{"compound": "KBrF6", "space_group": "R-3m", "system": "(11-20)-oriented surface, 7.7 Å film", "method": "HISS+SOC", "theoretical VBM–CBM gap [eV]": 5.78}
{"compound": "CaSnZn2O4", "space_group": "Pmm2", "method": "r²SCAN+rVV10", "theoretical VBM–CBM gap [eV]": 1.58}
{"compound": "Ti2TaGe2", "space_group": "P4/mbm", "system": "(100) surface, 10.2 Å film", "method": "HSE", "theoretical VBM–CBM gap [eV]": 0.00}
{"compound": "Mg5In", "space_group": "Amm2", "system": "(100)-oriented surface, 6.5 Å film", "method": "HSE", "theoretical VBM–CBM gap [eV]": 0.00}
{"compound": "BaCaCdPBi", "space_group": "Cmc21", "method": "GLLB-SC", "theoretical VBM–CBM gap [eV]": 0.84}
{"compound": "InGa3N2Sb2", "space_group": "R3m", "system": "(11-20) surface, 7.6 Å film", "method": "GGA-PBEsol", "remark": "doubtful: the gap is so narrow that the bands may be crossed or inverted", "theoretical VBM–CBM gap [eV]": 0.10}
{"compound": "SrCaAuAl", "space_group": "Amm2", "system": "(110)-oriented surface, 9.4 Å film", "method": "HSE", "theoretical VBM–CBM gap [eV]": 0.00}
{"compound": "Ag2Cu3In", "space_group": "Cm", "system": "(010)-oriented surface, 7.6 Å film", "method": "r²SCAN", "theoretical VBM–CBM gap [eV]": 0.00}
{"compound": "GeBiSbSe4", "space_group": "Pm", "method": "r²SCAN+rVV10", "theoretical VBM–CBM gap [eV]": 0.30}
{"compound": "Rb2SrSn2Se4", "space_group": "C2/m", "system": "(010)-oriented surface, 8.4 Å film", "method": "HSE", "theoretical VBM–CBM gap [eV]": 1.87}
{"compound": "ordered WS1.5Se0.5", "space_group": "P2_1/m", "system": "isolated sheet, 2 layers", "method": "LDA", "theoretical VBM–CBM gap [eV]": 1.22}
{"compound": "Mg5AgIn4", "space_group": "P4/mmm", "system": "(110)-oriented surface, 9.2 Å film", "method": "GGA-PBEsol", "theoretical VBM–CBM gap [eV]": 0.00}
{"compound": "HfGeTe", "system": "(100) thin film, about 10 Å thick", "method": "HSE", "theoretical VBM–CBM gap [eV]": 0.00}
{"compound": "CaOCl", "space_group": "C2/m", "system": "sheet, 1 layer", "method": "r²SCAN+D3(BJ)-ATM", "theoretical VBM–CBM gap [eV]": 3.48}
{"compound": "CoNi", "space_group": "P-6m2", "system": "(11-20)-oriented surface, 6.1 Å film", "method": "BEEF-vdW", "theoretical VBM–CBM gap [eV]": 0.00}
{"compound": "Hf3SSe3Te2", "space_group": "Cm", "method": "optB88-vdW", "theoretical VBM–CBM gap [eV]": 0.00}